First-principles data

With r2SCAN meta-GGA, we obtain for β-BiNbO4 a formation energy of -2.30 eV per atom.
Calculations on cubic Ga5Sb3Sr [P-43m, no. 215] with r²SCAN+rVV10 yield a formation energy of -0.21 eV per atom.
With r²SCAN+rVV10, we obtain for NiSc2Se5 [C2/m] a formation energy of -1.19 eV per atom.
With r2SCAN meta-GGA, we obtain for Sr3Ti4Si16N28 [P-43m] a formation energy of -1.31 eV per atom.
With r²SCAN+U+rVV10, we obtain for monoclinic Cl4Fe2O [C2/m, no. 12] a formation energy of -1.15 eV per atom.
Calculations on CrH2 [I4/mmm] with r2SCAN meta-GGA yield a formation energy of 0.00 eV per atom.
With r²SCAN+rVV10, we obtain for WCu3As4 [P2/m] a formation energy of 0.00 eV per atom.
With r²SCAN+U, we obtain for triclinic Ni2O6SiTi [P-1, no. 2] a formation energy of -2.37 eV per atom.
Calculations on monoclinic Ag3AsSn6 [P21/m, no. 11] with r2SCAN meta-GGA yield a formation energy of 0.04 eV per atom.
Calculations on triclinic F7ScZn2 [P-1, no. 2] (spin polarization neglected) with r2SCAN meta-GGA yield a formation energy of -3.23 eV per atom.
Calculations on orthorhombic Ga2Ge3RuTi3 [Pmmm, no. 47] with r2SCAN meta-GGA yield a formation energy of -0.33 eV per atom.
Calculations on monoclinic CaO6Ti2Y [P21, no. 4] with r²SCAN+U yield a formation energy of -3.53 eV per atom.